Crystal & Symmetry & System & Functional & Remark & Surface energy per unit area [J m-2] \\
\hline
Ba$_4$SbTe$_2$Br (100) & I4/mmm, no. 139 & slab thickness = 6.9 Å & MACE-MPA-0 (machine-learned potential) & - & 0.23 \\
In2Ga2AlN5 & C2 & (100) surface, 3.7 Å film & PBEsol & - & 2.29 \\
VY$_2$AsO$_8$ (100) & I$\bar{4}$m2, no. 119 & slab thickness = 10.6 Å & PBEsol & - & 0.59 \\
tetragonal PrRh2Si2 & I4/mmm & (100) face, 6.1 Å thick film & PBEsol & - & 2.00 \\
Sc-Ag-Zn-Al compound Sc$_4$AgZn$_2$Al & R$\bar{3}$m, no. 166 & (10$\bar{1}$0) surface plane, slab thickness = 4.1 Å & HSE06 & doubtful: it includes the strain energy of another functional's geometry & 1.50 \\
BaAu2Sn & R-3m & (10-10) surface, 8.2 Å film & PBEsol & - & 0.66 \\
double perovskite OsCuSr$_2$O$_6$ (100) & - & slab thickness = 5.3 Å & PBEsol & - & 0.62 \\
Zr-Cd compound ZrCd$_3$ & Pm$\bar{3}$m, no. 221 & (111) surface plane, slab thickness = 10.0 Å & r²SCAN & - & 1.10 \\
Nb2VMo & F-43m & (110) surface, 8.9 Å film & HSE06 & doubtful: it includes the strain energy of another functional's geometry & 2.47 \\
Ca3Mg3In2 & P-62m & (10-10) surface, 20.8 Å film & PET-OMat-S (machine-learned potential) & - & 0.74 \\
Ca-Mg-In compound Ca$_3$Mg$_2$In$_2$ & Immm, no. 71 & (001) surface plane, slab thickness = 10.5 Å & HSE06 & doubtful: it includes the strain energy of another functional's geometry & 0.59 \\
ZrMoGe (zirconium molybdenum germanide) & Pnma, no. 62 & (010) surface plane, slab thickness = 7.1 Å & TM & doubtful: it includes the strain energy of another functional's geometry & 2.65 \\
V2MoMn & Fm-3m & (110) surface, 4.2 Å film & HSE06 & doubtful: it includes the strain energy of another functional's geometry & 3.08 \\
Sr$_2$Sb$_2$Te (101) & I4/mmm, no. 139 & slab thickness = 12.5 Å & SevenNet-l3i5 (machine-learned potential) & - & 0.20 \\
KNa$_2$P (potassium sodium phosphide) & Pmmn, no. 59 & (100) surface plane, slab thickness = 19.6 Å & PET-OMat-S (machine-learned potential) & - & 0.39 \\
MoNiB$_2$ (molybdenum nickel boride) & P2$_1$/m, no. 11 & (010) surface plane, slab thickness = 12.1 Å & r²SCAN & - & 3.22 \\
lead hafnate (PbHfO$_3$) & P2$_1$/m, no. 11 & (010) surface plane, slab thickness = 10.3 Å & PET-MAD-S 1.6 (machine-learned potential) & - & 0.86 \\
Mo-Co compound MoCo$_2$ & Cmcm, no. 63 & (001) surface plane, slab thickness = 6.1 Å & r²SCAN & doubtful: it includes the strain energy of another functional's geometry & 2.42 \\
IrNiGe$_2$ (iridium nickel germanide) & Pmc2$_1$, no. 26 & (010) surface plane, slab thickness = 11.9 Å & LDA (VWN) & doubtful: it includes the strain energy of another functional's geometry & 2.59 \\
AuSnAs & P3m1 & (11-20) surface, 5.9 Å film & r²SCAN & - & 0.58 \\
OsSbTe & P21/c & (110) surface, 8.9 Å film & LDA & doubtful: it includes the strain energy of another functional's geometry & 1.73 \\
Ca-Ni-In compound CaNi$_2$In$_2$ & C2/m, no. 12 & (010) surface plane, slab thickness = 7.9 Å & r²SCAN & - & 1.10 \\
Zr-Ir-Ni-Zn compound Zr$_3$IrNi$_2$Zn$_3$ & P$\bar{6}$2m, no. 189 & (10$\bar{1}$0) surface plane, slab thickness = 12.2 Å & HSE06 & doubtful: it includes the strain energy of another functional's geometry & 2.00 \\
Ta-Mn compound Ta$_2$Mn & I4/mmm, no. 139 & (001) surface plane, slab thickness = 14.5 Å & HSE06 & doubtful: it includes the strain energy of another functional's geometry & 3.43 \\
RbKSe5 & Cm & (010) surface, 8.4 Å film & PET-OMat-S (machine-learned potential) & - & 0.16 \\
Sc2Hf2Co3 & R-3m & (10-11) surface, 11.2 Å film & PBEsol & - & 1.86 \\
PdAu3 & P63/mmc & (10-10) surface, 9.8 Å film & EAM (force field) & - & 1.09 \\
Pt-Au-Ag compound PtAuAg$_2$ & R$\bar{3}$m, no. 166 & (11$\bar{2}$0) surface plane, slab thickness = 4.2 Å & PET-OMat-S (machine-learned potential) & - & 1.17 \\
Zr-Zn-Al compound Zr$_2$ZnAl & I4/mmm, no. 139 & (100) surface plane, slab thickness = 10.7 Å & r2SCAN+SOC & - & 1.66 \\
IrCu3 & R-3m & (11-20) surface, 6.5 Å film & r2SCAN+SOC & doubtful: it includes the strain energy of another functional's geometry & 2.17 \\
Hg$_2$Cd$_3$S$_2$Te$_3$ (010) & Cm, no. 8 & slab thickness = 8.8 Å & MS1 & doubtful: it includes the strain energy of another functional's geometry & 0.17 \\
Au-Ga-Sn compound Au$_3$GaSn & P2$_1$/m, no. 11 & (010) surface plane, slab thickness = 8.4 Å & PBEsol & - & 0.82 \\